First-principles data

| Crystal | Space group | Case | Method | Displacement of surface lanthanum atoms away from the middle of the slab [Å] | Displacement of surface oxygen atoms away from the middle of the slab [Å] | Displacement of surface barium atoms away from the middle of the slab [Å] |
|---|---|---|---|---|---|---|
| BaLaO | P4/nmm | (100) surface, ending in half a plane of BaLaO over BaLaO | r2SCAN+rVV10 | -0.18 | -0.22 | -0.12 |